DFT results

- Cs1 Eu1 Te2 [P63/mmc]: v2-sregTM electronic density of states near the Fermi level (within about 0.2 eV) 1.060 states/eV per atom, spin polarization near the Fermi level 80.87 %, largest atomic spin magnetic moment 6.280 μ_B
- B2 Co3 Ta1 [P6/mmm]: vdW-DF2 electronic density of states near the Fermi level (within about 0.2 eV) 0.492 states/eV per atom
- Sn2Zn3Se2Te3 [C2/m]: DFT-PBEsol electronic density of states near the Fermi level (within about 0.2 eV) 0.232 states/eV per atom
- C15 TaV2 [Fd-3m]: DFT-HSE06 electronic density of states near the Fermi level (within about 0.2 eV) 1.342 states/eV per atom
- CsCl-type CoSi: HSEsol electronic density of states near the Fermi level (within about 0.2 eV) 0.096 states/eV per atom, spin polarization near the Fermi level 48.56 %, largest atomic spin magnetic moment 1.019 μ_B
- Mg1 Pd3 [Pmmn], at 3 GPa: vdW-DF3-opt1 electronic density of states near the Fermi level (within about 0.2 eV) 0.740 states/eV per atom
- Dy1 K1 Te2 [R-3m]: DFT-r2SCAN electronic density of states near the Fermi level (within about 0.2 eV) 1.178 states/eV per atom, average band velocity magnitude at EF 0.821 10⁵ m/s, spin polarization near the Fermi level -86.58 %, largest atomic spin magnetic moment 4.788 μ_B
- Al2 Ca2 Cu5 [P4/mmm]: rSCAN (remark: doubtful) electronic density of states near the Fermi level (within about 0.2 eV) 0.477 states/eV per atom
- ordered Ta0.3Nb0.7 [C2/m], +1% biaxial strain in the (010) plane: DFT-PBEsol electronic density of states near the Fermi level (within about 0.2 eV) 1.423 states/eV per atom, energy relative to the unstrained structure 2.172 meV atom⁻¹, average in-plane stress (tensile positive) 1.819 GPa
- NbIr3 [Pm-3m]: DFT-r2SCAN electronic density of states near the Fermi level (within about 0.2 eV) 0.346 states/eV per atom, average band velocity magnitude at EF 6.575 10⁵ m/s, GH 218.9 GPa, VRH Young's modulus 540.2 GPa, elastic stiffness c11 559.5 GPa, elastic stiffness c12 228.0 GPa
- Sn1 Sr1 Zn1 [P-6m2]: DFT-HSE06 electronic density of states near the Fermi level (within about 0.2 eV) 0.317 states/eV per atom
- marcasite-type NiSe2 [Pnnm]: WC electronic density of states near the Fermi level (within about 0.2 eV) 0.599 states/eV per atom
- Ti3Sn [Cmcm], at 4 GPa: DFT (LDA) electronic density of states near the Fermi level (within about 0.2 eV) 0.884 states/eV per atom
- HfTi4W5 [P4/mmm]: r²SCAN+D3(BJ)+SOC electronic density of states near the Fermi level (within about 0.2 eV) 1.521 states/eV per atom
- Pt2 S2 Se4 Ta1 [P3m1], +2% uniaxial strain along [11-20]: DFT-PBEsol electronic density of states near the Fermi level (within about 0.2 eV) 0.279 states/eV per atom
- Al1 Sc2 [P63/mmc], +1% biaxial strain in the (10-10) plane, other dimensions held: DFT-PBEsol electronic density of states near the Fermi level (within about 0.2 eV) 1.326 states/eV per atom, energy relative to the unstrained structure 2.097 meV atom⁻¹, average in-plane stress (tensile positive) 1.661 GPa
- Ag2 Cu3 In1 [C2], on the lattice of Ag2Au3In: DFT-PBEsol electronic density of states near the Fermi level (within about 0.2 eV) 0.346 states/eV per atom
- Co1 Fe1 Mn2 Ni2 [P3m1], on the lattice of Mn2FePtNi2: DFT-PBEsol electronic density of states near the Fermi level (within about 0.2 eV) 1.176 states/eV per atom, spin polarization near the Fermi level -57.40 %, largest atomic spin magnetic moment 3.310 μ_B
- Cu4 Si1 [I4/m], +1% uniaxial strain along [110], other dimensions held: DFT-r2SCAN electronic density of states near the Fermi level (within about 0.2 eV) 0.245 states/eV per atom
- RaN2 [C2/c], +1.5% biaxial strain in the (010) plane: DFT-PBEsol electronic density of states near the Fermi level (within about 0.2 eV) 0.570 states/eV per atom, energy relative to the unstrained structure 1.986 meV atom⁻¹, average in-plane stress (tensile positive) 1.240 GPa
- Pd7 Ti2 [C2/m]: DFT-r2SCAN electronic density of states near the Fermi level (within about 0.2 eV) 0.653 states/eV per atom
- S4 Sn2 Te2 Zr1 [P-3m1], at 6 GPa: OFR2 electronic density of states near the Fermi level (within about 0.2 eV) 0.300 states/eV per atom
- La2V2Si3 [C2/m]: vdW-DF electronic density of states near the Fermi level (within about 0.2 eV) 0.939 states/eV per atom
- Al2 Nb5 Ti1 [P-4m2]: DFT-PBEsol electronic density of states near the Fermi level (within about 0.2 eV) 1.503 states/eV per atom
- Al5 Co1 Ni4 [P3m1]: DFT-HSE06 electronic density of states near the Fermi level (within about 0.2 eV) 0.305 states/eV per atom, spin polarization near the Fermi level -17.42 %, largest atomic spin magnetic moment 1.818 μ_B
- Ag1 Au2 In2 Pt1 [R3m]: MN15-L electronic density of states near the Fermi level (within about 0.2 eV) 0.358 states/eV per atom
- Cd5 Pd4 [C2/m]: DFT-r2SCAN electronic density of states near the Fermi level (within about 0.2 eV) 0.304 states/eV per atom
- ordered Ge0.5Si3.5C [R3m], -1.5% biaxial strain in the (11-20) plane: DFT-r2SCAN electronic density of states near the Fermi level (within about 0.2 eV) 0.064 states/eV per atom, energy relative to the unstrained structure 6.416 meV atom⁻¹, average in-plane stress (tensile positive) -4.143 GPa
- Ge2 La1 Ru2 Sr1 [P4mm], +4.5% shear strain between [100] and [001]: DFT-PBEsol electronic density of states near the Fermi level (within about 0.2 eV) 0.751 states/eV per atom, energy relative to the unstrained structure 3.375 meV atom⁻¹, shear stress τ 1.068 GPa
- Sc2Se [P63mc]: DFT-PBEsol electronic density of states near the Fermi level (within about 0.2 eV) 1.013 states/eV per atom
- FeCo7 [Cmmm]: DFT-PBEsol electronic density of states near the Fermi level (within about 0.2 eV) 1.011 states/eV per atom, spin polarization near the Fermi level -68.36 %, largest atomic spin magnetic moment 2.528 μ_B, relative total energy (Fm-3m phase taken as zero) -0.28 meV atom⁻¹
- GdCu2 [Imma], +1.5% biaxial strain in the (001) plane: DFT-HSE06 electronic density of states near the Fermi level (within about 0.2 eV) 0.535 states/eV per atom, spin polarization near the Fermi level 8.28 %, largest atomic spin magnetic moment 7.188 μ_B